Task: estimate the transition-state theory on r²SCAN+rVV10 result for the reaction Ru(EtCp)* + H2 → RuH(EtCp)* + H* (with that H on an atom that held the fragment) on O-Ru(EtCp)* on amorphous TiO2 (4.1 OH nm⁻²) formed from Ru(EtCp)2 and O-H* by EtCpH elimination (1.46 nm² cell, gas at 10 Pa) (remark: not checked against measurements; includes a rearrangement of the surface; one patch of a glass that a learned potential made; the adsorbed molecule has a nearly broken bond; the product can fall back, so it assumes a further step that takes 1 s).
Answer: base-10 logarithm of the per-site net rate in s⁻¹ at 150 °C, assuming no competing reactions -4.3, base-10 logarithm of the per-site net rate in s⁻¹ at 250 °C, assuming no competing reactions -5.5, base-10 logarithm of the per-site net rate in s⁻¹ at 350 °C, assuming no competing reactions -6.3 and base-10 logarithm of the per-site net rate in s⁻¹ at 450 °C, assuming no competing reactions -6.9

Q: What does transition-state theory on optB88-vdW//r²SCAN+rVV10 give for the reaction O-H* + AlMe3 → O-AlMe2* + CH4 (AlMe3 = trimethylaluminium) at a full inhibitor layer of acetic acid (bound by AcOH + OH* → C2H3O2* + H2O; 5.4 per nm²), less one molecule per cell, on amorphous Al2O3 with 7.2 OH per nm² (1.11 nm² cell, gas at 10 Pa) (remark: not checked against measurements; an unconfirmed saddle; one patch of a glass that a learned potential made; the reference layer relaxed to a lower form; the slab has a lower form; with estimated vibrations)?
A: The base-10 logarithm of the per-site net rate in s⁻¹ at 150 °C, assuming no competing reactions is 1.3, the base-10 logarithm of the per-site net rate in s⁻¹ at 250 °C, assuming no competing reactions is 2.8 and the base-10 logarithm of the per-site net rate in s⁻¹ at 350 °C, assuming no competing reactions is 2.1.

Task: estimate the transition-state theory on HSE06-D3(BJ)//r²SCAN+rVV10 result for the reaction O-H* + HfCp2Cl2 → O-Hf(C5H5)2Cl* + HCl (HfCp2Cl2 = dichlorobis(cyclopentadienyl)hafnium) on OH-terminated amorphous Ta2O5 (4.7 OH nm⁻²) (1.27 nm² cell, gas at 10 Pa) (remark: r2SCAN+rVV10 missed its lab check on sticking probabilities; one patch of a glass that a learned potential made; the slab has a lower form; with estimated vibrations).
Answer: base-10 logarithm of the per-site net rate in s⁻¹ at 150 °C, assuming no competing reactions 2.7, base-10 logarithm of the per-site net rate in s⁻¹ at 250 °C, assuming no competing reactions 3.9, base-10 logarithm of the per-site net rate in s⁻¹ at 350 °C, assuming no competing reactions 3.9 and base-10 logarithm of the per-site net rate in s⁻¹ at 450 °C, assuming no competing reactions 3.4

Q: What does transition-state theory on optB88-vdW//r²SCAN+rVV10 give for the reaction MoO2Cl2 → MoO2Cl* + Cl* at a full inhibitor layer of acetic acid (bound by AcOH → C2H3O2* + ½ H2; 7.6 per nm²), less one molecule per cell, on clean Ru(0001) surface (1.57 nm² cell, gas at 10 Pa) (remark: not checked against measurements; from a constrained structure, not a true saddle; the adsorbed precursor is ionized, so this holds only at about one per cell; the product can fall back, so it assumes a further step that takes 1 s; the top may be a constrained point on the way into the layer; with estimated vibrations)?
A: The base-10 logarithm of the per-site net rate in s⁻¹ at 250 °C, assuming no competing reactions is -9.6, the base-10 logarithm of the per-site net rate in s⁻¹ at 400 °C, assuming no competing reactions is -10.5 and the base-10 logarithm of the per-site net rate in s⁻¹ at 550 °C, assuming no competing reactions is -11.0.

Task: estimate the transition-state theory on rev-vdW-DF2//r²SCAN+rVV10 result for the reaction MoOF4 → MoOF3* + F* at a full inhibitor layer of acetylacetone (enol) (bound by Hacac + NH2* → C5H7O2* + NH3; 3.4 per nm²), less one molecule per cell, on amorphous Si3N4 with 4.3 NH2 and 4.3 NH per 100 Å² of surface (1.16 nm² cell, gas at 10 Pa) (remark: not checked against measurements; an unconfirmed saddle; its edge-sharing tetrahedra may be unusually reactive; one patch of a glass that a learned potential made; other bonds change too; the slab has a lower form; with estimated vibrations).
Answer: base-10 logarithm of the per-site net rate in s⁻¹ at 250 °C, assuming no competing reactions -12.2, base-10 logarithm of the per-site net rate in s⁻¹ at 400 °C, assuming no competing reactions -10.0 and base-10 logarithm of the per-site net rate in s⁻¹ at 550 °C, assuming no competing reactions -8.6

Task: estimate the transition-state theory on optB88-vdW//r²SCAN+rVV10 result for the reaction Hf(MeCp)2Me(OMe) → Hf(MeCp)2(OMe)* + Me* (Hf(MeCp)2Me(OMe) = methoxo(methyl)bis(methylcyclopentadienyl)hafnium) at a full inhibitor layer of acetylacetone (enol) (bound by Hacac → C5H7O2* + ½ H2; 2.7 per nm²), less one molecule per cell, on clean Cu(111) surface (1.48 nm² cell, gas at 10 Pa) (remark: not checked against measurements; a lower path may exist; from a constrained structure, not a true saddle; the inhibitors move aside, over an unknown barrier; the product can fall back, so it assumes a further step that takes 1 s; with estimated vibrations).
Answer: base-10 logarithm of the per-site net rate in s⁻¹ at 150 °C, assuming no competing reactions -10.0, base-10 logarithm of the per-site net rate in s⁻¹ at 250 °C, assuming no competing reactions -10.8 and base-10 logarithm of the per-site net rate in s⁻¹ at 350 °C, assuming no competing reactions -11.5

Task: estimate the transition-state theory on rev-vdW-DF2//r²SCAN+rVV10 result for the reaction O-H* + MoOCl4 → O-MoOCl3* + HCl at a full inhibitor layer of (dimethylamino)trimethylsilane (bound by SiMe3(NMe2) + H* → SiC3H9* + C2H7N; 2.8 per nm²), less one molecule per cell, on OH-terminated amorphous SiO2 (4.1 OH nm⁻²) (1.45 nm² cell, gas at 10 Pa) (remark: not checked against measurements; one patch of a glass that a learned potential made; the slab has a lower form; with estimated vibrations).
Answer: base-10 logarithm of the per-site net rate in s⁻¹ at 250 °C, assuming no competing reactions -4.5, base-10 logarithm of the per-site net rate in s⁻¹ at 400 °C, assuming no competing reactions -3.6 and base-10 logarithm of the per-site net rate in s⁻¹ at 550 °C, assuming no competing reactions -3.0

Q: What does transition-state theory on HSE06-D3(BJ)//r²SCAN+rVV10 give for the reaction Hf(MeCp)2Me2 → Hf(MeCp)2Me* + Me* (Hf(MeCp)2Me2 = dimethylbis(methylcyclopentadienyl)hafnium) on m-ZrO2(-111) hydroxylated with 4.5 bridging OH nm⁻² (1.33 nm² cell, gas at 10 Pa) (remark: r2SCAN+rVV10 missed its lab check on sticking probabilities; the product can fall back, so it assumes a further step that takes 1 s; with estimated vibrations)?
A: The base-10 logarithm of the per-site net rate in s⁻¹ at 150 °C, assuming no competing reactions is 3.2, the base-10 logarithm of the per-site net rate in s⁻¹ at 250 °C, assuming no competing reactions is 0.7, the base-10 logarithm of the per-site net rate in s⁻¹ at 350 °C, assuming no competing reactions is -1.8 and the base-10 logarithm of the per-site net rate in s⁻¹ at 450 °C, assuming no competing reactions is -3.6.

Q: What does transition-state theory on rev-vdW-DF2//r²SCAN+rVV10 give for the reaction SiMe3(NHSiMe3) → hmds* + H* (by N-H scission; SiMe3(NHSiMe3) = hexamethyldisilazane) on clean Mo(110) surface (1.12 nm² cell, gas at 10 Pa) (remark: this method missed its lab check on sticking probabilities; assumes that the H is carried off; with estimated vibrations)?
A: The base-10 logarithm of the per-site net rate in s⁻¹ at 150 °C, assuming no competing reactions is 0.7, the base-10 logarithm of the per-site net rate in s⁻¹ at 250 °C, assuming no competing reactions is 0.1, the base-10 logarithm of the per-site net rate in s⁻¹ at 350 °C, assuming no competing reactions is -0.2 and the base-10 logarithm of the per-site net rate in s⁻¹ at 450 °C, assuming no competing reactions is -0.4.

Q: What does transition-state theory on ωB97M-V//r²SCAN+rVV10 give for the reaction O-H* + Hf(MeCp)2Me(OMe) → O-Hf(MeCp)2(OMe)* + CH4 (Hf(MeCp)2Me(OMe) = methoxo(methyl)bis(methylcyclopentadienyl)hafnium) at a full inhibitor layer of (dimethylamino)trimethylsilane (bound by SiMe3(NMe2) + H* → SiC3H9* + C2H7N; 2.5 per nm²) on OH-terminated amorphous HfO2 (6.7 OH nm⁻²) (1.19 nm² cell, gas at 10 Pa) (remark: not checked against measurements; a spectator ligand has slipped on or left its metal; a surface atom is drawn up, over an unknown barrier; one patch of a glass that a learned potential made; with estimated vibrations)?
A: The base-10 logarithm of the per-site net rate in s⁻¹ at 150 °C, assuming no competing reactions is -27.9, the base-10 logarithm of the per-site net rate in s⁻¹ at 250 °C, assuming no competing reactions is -23.5 and the base-10 logarithm of the per-site net rate in s⁻¹ at 350 °C, assuming no competing reactions is -20.5.

Q: What does transition-state theory on r²SCAN+rVV10 give for the reaction C5H14NSi* + NH3 → SiMe3(NMe2) + NH2* at a full inhibitor layer of (dimethylamino)trimethylsilane (bound by SiMe3(NMe2) → SiC5H14N* + ½ H2; 2.0 per nm²) on clean W(110) surface (1.48 nm² cell, gas at 10 Pa) (remark: this method missed its lab check on layers' densities and losses; includes a rearrangement of the surface; the loss may only thin the layer)?
A: The base-10 logarithm of the per-site net rate in s⁻¹ at 150 °C, assuming no competing reactions is -7.5, the base-10 logarithm of the per-site net rate in s⁻¹ at 250 °C, assuming no competing reactions is -6.1, the base-10 logarithm of the per-site net rate in s⁻¹ at 350 °C, assuming no competing reactions is -5.0 and the base-10 logarithm of the per-site net rate in s⁻¹ at 450 °C, assuming no competing reactions is -4.3.

Task: estimate the transition-state theory on rev-vdW-DF2//r²SCAN+rVV10 result for the reaction RuO4 → RuO3* + O* at a full inhibitor layer of trimethoxy(propyl)silane (bound by Si(nPr)(OMe)3 → SiC5H13O2* + CH3O*; 1.7 per nm²) on clean TiN(100) surface (1.78 nm² cell, gas at 10 Pa) (remark: not checked against measurements; an unconfirmed saddle; other bonds change too; with estimated vibrations).
Answer: base-10 logarithm of the per-site net rate in s⁻¹ at 150 °C, assuming no competing reactions 4.3, base-10 logarithm of the per-site net rate in s⁻¹ at 250 °C, assuming no competing reactions 4.3 and base-10 logarithm of the per-site net rate in s⁻¹ at 350 °C, assuming no competing reactions 4.2

Task: estimate the transition-state theory on r²SCAN+rVV10 result for the reaction O-H* + HfCp2Cl2 → O-Hf(C5H5)2Cl* + HCl (HfCp2Cl2 = dichlorobis(cyclopentadienyl)hafnium) on amorphous WO3 with 4.1 OH per nm² (a model of tungsten's native oxide) (1.46 nm² cell, gas at 10 Pa) (remark: this method missed its lab check on sticking probabilities; a lower path may exist; a structure isn't fully relaxed; one patch of a glass that a learned potential made).
Answer: base-10 logarithm of the per-site net rate in s⁻¹ at 150 °C, assuming no competing reactions 2.8, base-10 logarithm of the per-site net rate in s⁻¹ at 250 °C, assuming no competing reactions 1.8, base-10 logarithm of the per-site net rate in s⁻¹ at 350 °C, assuming no competing reactions 1.1 and base-10 logarithm of the per-site net rate in s⁻¹ at 450 °C, assuming no competing reactions 0.7

Q: What does transition-state theory on HSE06-D3(BJ)//r²SCAN+rVV10 give for the reaction Ge-H* + BuSH → Ge-SBu* + H2 (BuSH = butanethiol) on (2×1)-reconstructed Si0.5Ge0.5(100) with each dimer atom capped by one H (1.22 nm² cell, gas at 10 Pa) (remark: r2SCAN+rVV10 missed its lab check on sticking probabilities; one random arrangement of the alloy; with estimated vibrations)?
A: The base-10 logarithm of the per-site net rate in s⁻¹ at 150 °C, assuming no competing reactions is -16.1, the base-10 logarithm of the per-site net rate in s⁻¹ at 250 °C, assuming no competing reactions is -13.2, the base-10 logarithm of the per-site net rate in s⁻¹ at 350 °C, assuming no competing reactions is -11.2 and the base-10 logarithm of the per-site net rate in s⁻¹ at 450 °C, assuming no competing reactions is -9.8.

Task: estimate the transition-state theory on rev-vdW-DF2//r²SCAN+rVV10 result for the reaction MoO2Cl2 → MoO2Cl* + Cl* at a full inhibitor layer of butanethiol (bound by BuSH → C4H9S* + H*; 5.1 per nm²), less one molecule per cell, on clean C54-TiSi2(001) (1.57 nm² cell, gas at 10 Pa) (remark: not checked against measurements; from a constrained structure, not a true saddle; other bonds change too; the product can fall back, so it assumes a further step that takes 1 s; the slab has a lower form; with estimated vibrations).
Answer: base-10 logarithm of the per-site net rate in s⁻¹ at 250 °C, assuming no competing reactions 3.1, base-10 logarithm of the per-site net rate in s⁻¹ at 400 °C, assuming no competing reactions 0.8 and base-10 logarithm of the per-site net rate in s⁻¹ at 550 °C, assuming no competing reactions -1.8

Task: estimate the transition-state theory on optB88-vdW//r²SCAN+rVV10 result for the reaction O-H* + HfCl4 → O-HfCl3* + HCl at a full inhibitor layer of acetylacetone (enol) (bound by Hacac + OH* → C5H7O2* + H2O; 2.5 per nm²) on disordered RuO2 layer on Ru(0001), with 3.8 OH per nm² (a model of ruthenium's native oxide) (1.57 nm² cell, gas at 10 Pa) (remark: not checked against measurements; from a constrained structure, not a true saddle; its electronic state is in doubt; one patch of a glass that a learned potential made; the true top may be higher; with estimated vibrations).
Answer: base-10 logarithm of the per-site net rate in s⁻¹ at 150 °C, assuming no competing reactions 4.1, base-10 logarithm of the per-site net rate in s⁻¹ at 250 °C, assuming no competing reactions 4.1 and base-10 logarithm of the per-site net rate in s⁻¹ at 350 °C, assuming no competing reactions 4.1